Calculated properties

With r2SCAN, we obtain for the neutral As self-interstitial in tetragonal Ni$_2$CaSiAs (space group No. 107) (25 atoms per supercell, pure elements as reference) a formation enthalpy of 3.47 eV.